Computed values

Task: estimate the PBEsol result for Fe3Al4 [I4/mmm].
Answer: net spin moment 0.45 μB per atom

Q: What does PBEsol give for rhombohedral Cr₃Fe [No. 166]?
A: The net spin moment is 0.44 μB per atom.